eta2-AlCu (C2/m, #12), (100)-oriented surface, t$_{film}$ = 15.9 Å by EAM (force field) → surface energy 1.60 J/m2
In3P2Sb (I-4m2), (100) surface, 4.3 Å film by PW91 (remark: doubtful: it includes the strain energy of another functional's geometry) → surface energy 0.38 J/m2
CdHgSTe (R3m, #160), (11-20)-oriented surface, t$_{film}$ = 6.6 Å by PET-OMat-S (machine-learned potential) → surface energy 0.15 J/m2
Au$_3$Zn (Pm-3m, #221), (111)-oriented surface, t$_{film}$ = 4.6 Å by PBEsol → surface energy 0.89 J/m2
B8 MgTe, (10-10)-oriented surface, t$_{film}$ = 14.5 Å by LDA → surface energy 0.60 J/m2
Ag$_3$In (C2/m, #12), (100)-oriented surface, t$_{film}$ = 10.1 Å by optB88-vdW (remark: doubtful: it includes the strain energy of another functional's geometry) → surface energy 0.81 J/m2
InAlSb$_2$ (R3m, #160), (11-20)-oriented surface, t$_{film}$ = 4.4 Å by PBEsol → surface energy 0.47 J/m2
Nb$_2$C (P-3m1, #164), (11-20)-oriented surface, t$_{film}$ = 6.3 Å by PET-MAD-S 1.6 (machine-learned potential) → surface energy 3.30 J/m2
NaYS$_2$ (R-3m, #166), (11-20)-oriented surface, t$_{film}$ = 8.0 Å by BLYP (remark: doubtful: it includes the strain energy of another functional's geometry) → surface energy 0.71 J/m2
CaGaGeH (P3m1, #156), (11-20)-oriented surface, t$_{film}$ = 8.3 Å by LAK (remark: doubtful: it includes the strain energy of another functional's geometry) → surface energy 0.74 J/m2
sellaite (MgF$_2$), (110)-oriented surface, t$_{film}$ = 13.1 Å by PET-OMat-S (machine-learned potential) → surface energy 0.63 J/m2
face-centered cubic Ru, (111)-oriented surface, t$_{film}$ = 15.2 Å by r2SCAN+rVV10 → surface energy 3.01 J/m2
NbAs (I41md), (110) surface, 6.1 Å film by LDA → surface energy 2.27 J/m2
Mg$_2$STe (P3m1, #156), (11-20)-oriented surface, t$_{film}$ = 10.7 Å by PET-MAD-S 1.6 (machine-learned potential) → surface energy 0.35 J/m2
Hf$_2$GeSi$_3$ (C2, #5), (100)-oriented surface, t$_{film}$ = 6.6 Å by PBEsol → surface energy 1.93 J/m2
B19 MoPt, (100)-oriented surface, t$_{film}$ = 4.5 Å by MEAM (force field) → surface energy 2.34 J/m2
Mg$_3$ZnIn$_2$ (P-62m, #189), (010)-oriented surface, t$_{film}$ = 14.9 Å by PET-MAD-S 1.6 (machine-learned potential) → surface energy 0.64 J/m2
GeSi$_2$N$_4$ (P2$_1$/m, #11), (010)-oriented surface, t$_{film}$ = 5.9 Å by PBE (remark: doubtful: it includes the strain energy of another functional's geometry) → surface energy 2.32 J/m2
WSiO$_4$ (I4$_1$md, #109), (110)-oriented surface, t$_{film}$ = 6.5 Å by PBE (remark: doubtful: it includes the strain energy of another functional's geometry) → surface energy 1.11 J/m2
NbAs$_2$ (C2/m, #12), (100)-oriented surface, t$_{film}$ = 16.3 Å by revPBE (remark: doubtful: it includes the strain energy of another functional's geometry) → surface energy 1.31 J/m2
MnP-type CoP, (100)-oriented surface, t$_{film}$ = 10.0 Å by MACE-MPA-0 (machine-learned potential) → surface energy 2.07 J/m2
AlPO$_4$ (P2$_1$, #4), (001)-oriented surface, t$_{film}$ = 4.5 Å by SevenNet-l3i5 (machine-learned potential) → surface energy 0.45 J/m2
ZrRuN$_2$ (R-3m, #166), (11-20)-oriented surface, t$_{film}$ = 10.0 Å by PBEsol (remark: doubtful: it includes the strain energy of another functional's geometry) → surface energy 3.04 J/m2
HfO$_2$ (P2$_1$2$_1$2, #18), (010)-oriented surface, t$_{film}$ = 5.1 Å by MACE-MPA-0 (machine-learned potential) → surface energy 2.10 J/m2